DFT results

Compound, System, Method, Remark, Result
Si(111) with every top Si atom bearing a single H, "etch step (*Si)SiF3 + HF(g) → *SiH + SiF4(g) (HF breaking the last Si-Si back bond), cell area 1.15 nm²", r2SCAN+rVV10, -, Si-F distance at the transition state (a bond that the reaction forms) 1.86 Å; Si-H distance at the transition state (a bond that the reaction forms) 1.80 Å; F-H distance at the transition state (a bond that the reaction breaks) 1.20 Å; Si-Si distance at the transition state (a bond that the reaction breaks) 2.58 Å; lower bound on the transition state's imaginary frequency 967 cm-1
hydroxylated low-cristobalite SiO2(101) with 4.9 non-geminal silanols per nm², "etch step (*CH2)(*O)2SiF + HF(g) → (*O)2SiF2 + *CH3 (HF breaking the Si-C back bond; CH2 in place of one of the site's O neighbours), cell area 1.63 nm²", r2SCAN+rVV10, -, Si-F distance at the transition state (a bond that the reaction forms) 1.87 Å; C-H distance at the transition state (a bond that the reaction forms) 1.28 Å; F-H distance at the transition state (a bond that the reaction breaks) 1.25 Å; Si-C distance at the transition state (a bond that the reaction breaks) 2.06 Å; lower bound on the transition state's imaginary frequency 732 cm-1
Si0.5Ge0.5(100)(2×1) with two H per dimer (one on each atom), "etch step (*GeH)(*Si)2SiH + HF(g) → (*GeH)(*Si)SiHF + *SiH (HF breaking the Si-Si back bond), initial coordination shell of Si: H at 1.49 Å, two Si at 2.35 and 2.36 Å, Ge at 2.46 Å, rupture of the 2.36 Å bond, supercell area 1.22 nm²", r2SCAN+rVV10, one random arrangement of the alloy, Si-F distance at the transition state (a bond that the reaction forms) 2.02 Å; Si-H distance at the transition state (a bond that the reaction forms) 1.70 Å; F-H distance at the transition state (a bond that the reaction breaks) 1.32 Å; Si-Si distance at the transition state (a bond that the reaction breaks) 2.67 Å; lower bound on the transition state's imaginary frequency 861 cm-1
non-crystalline Si3N4 with surface concentrations [NH2] = 4.3 nm⁻² and [NH] = 4.3 nm⁻², "etch step (*N)3Si(NH2) + HF(g) → (*N)2SiF(NH2) + *NH (HF breaking the Si-N back bond), Si site, reactant r(Si-N) = 1.72, 1.75, 1.77, 1.77 Å, rupture of the 1.77 Å bond, A_cell = 1.16 nm²", r2SCAN+rVV10, "one patch of a glass that a learned potential made; one site of one small amorphous model; the saddle covers only a later part of the step; the surface is metastable, as it has a lower form", Si-F distance at the transition state (a bond that the reaction forms) 2.36 Å; N-H distance at the transition state (a bond that the reaction forms) 1.05 Å; F-H distance at the transition state (a bond that the reaction breaks) 1.71 Å; Si-N distance at the transition state (a bond that the reaction breaks) 1.90 Å
"a-Si2N2O with coverages of 1.7 nm⁻² for NH2, 3.4 nm⁻² for OH and 3.4 nm⁻² for NH", "etch step (*NH)2(*O)SiF + HF(g) → (*NH)2SiF2 + *OH (HF breaking the Si-O back bond), site: Si, initial bonds (Å): F 1.59, O 1.64, N 1.69, N 1.71, bond broken: 1.64 Å, cell area: 1.18 nm²", r2SCAN+rVV10, "one patch of a glass that a learned potential made; one site of one small amorphous model; the surface is metastable, as it has a lower form", Si-F distance at the transition state (a bond that the reaction forms) 2.00 Å; O-H distance at the transition state (a bond that the reaction forms) 1.07 Å; F-H distance at the transition state (a bond that the reaction breaks) 1.37 Å; Si-O distance at the transition state (a bond that the reaction breaks) 1.84 Å; lower bound on the transition state's imaginary frequency 421 cm-1
4H-SiC(0001) surface with each topmost Si atom terminated by one H atom, "etch step (*C)3SiH + HF(g) → (*C)2SiHF + *CH (HF breaking the Si-C back bond), in-plane cell area of 0.98 nm²", r2SCAN+rVV10, on the hexagonally stacked one of this polytype's two terraces, Si-F distance at the transition state (a bond that the reaction forms) 1.90 Å; C-H distance at the transition state (a bond that the reaction forms) 1.40 Å; F-H distance at the transition state (a bond that the reaction breaks) 1.13 Å; Si-C distance at the transition state (a bond that the reaction breaks) 2.18 Å; lower bound on the transition state's imaginary frequency 827 cm-1